Calculated properties

[HSE06 hybrid DFT] CrLi2Br4 (C2/m, no. 12), cell parameters taken from Li2CrCl4: magnetic moment = 0.0 μB/atom
[r2SCAN meta-GGA] SnZrO4 (I41md, no. 109): volume = 13 Å^3/atom
[MACE-MPA-0 (machine-learned potential)] LuSbO3 (R3m, no. 160): bulk modulus B = 85 GPa
[SevenNet-0 (machine-learned potential)] LaPtSbO6 (P-31m): volume = 14 Å^3/atom